Calculated properties

| Compound | Symmetry | Method | Average volume per atom [Å3/atom] |
|---|---|---|---|
| Zr2InN | P63/mmc | DFT (r2SCAN) | 17.5 |
| GaAsO3 | P63mc | DFT (r2SCAN) | 13.1 |
| RbICl2 | Pnma | r2SCAN+rVV10 | 32.3 |
| MgRh2Si2 | I4/mmm | DFT (r2SCAN) | 15.6 |
| LiCaMg | Cmcm | DFT (r2SCAN) | 28.0 |
| NaWO2N | Pmc21 | r2SCAN+rVV10 | 11.6 |
| Rb2ScInO4 | P2/m | hybrid DFT (HSE06) | 15.1 |
| La2Al | P63/mmc | DFT (r2SCAN) | 30.6 |
| Li3SnSb3Te7 | R3 | DFT (r2SCAN) | 29.5 |
| ordered K0.5Li1.5Se | P-3m1 | r2SCAN+rVV10 | 20.4 |
| Ba2PbTeO6 | R-3 | DFT (r2SCAN) | 16.2 |
| MgInN | P4/nmm | r2SCAN+rVV10 | 17.9 |